First-principles data

β-Ga2O3 (C2/m, No. 12), N dopant on an O site next to a Zn dopant on a Ga site, charge +3, spin 1/2, on the Ga site with 4 O at a mean 1.84 Å and the O site with 3 Ga at a mean 1.91 Å, about Cs symmetry, nucleus: Ga with 4 O at 1.78 to 1.97 Å, 2.64 Å from the atom with the most spin, mean of 2 alike
functional: PBEsol on HSE06 geometries
quadrupole coupling eQVzz/h of ⁶⁹Ga: 43.5 MHz
net spin on the atom (in its Voronoi cell): 0.015 electrons

hexagonal GaN, Mn dopant on a Ga site next to a P dopant on a N site, charge 0, spin 2, about C3v symmetry, nucleus: Ga with 4 N at 1.93 to 1.98 Å, 2.86 Å from the atom with the most spin, mean of 3 alike
functional: HSE06
remark: the sign means little, as η is near 1
quadrupole coupling eQVzz/h of ⁶⁹Ga: 8.37 MHz
field-gradient asymmetry η: 0.94